DFT results

r2SCAN+SOC gives electrons in La3CuSnS7 (space group P63) a peak relaxation-time-normalized power factor at room temperature of 12 ×10¹⁰ W/(m K² s), a peak relaxation-time-normalized power factor at 600 K of 19 ×10¹⁰ W/(m K² s) and a peak relaxation-time-normalized power factor at 900 K of 22 ×10¹⁰ W/(m K² s).